First-principles data

Q: What does r2SCAN give for In3AsS2 (Immm)?
A: The bandwidth of hyperbolic dispersion is 0.00 eV and the mean imaginary part of the interband dielectric function from 800 to 2500 nm is 19.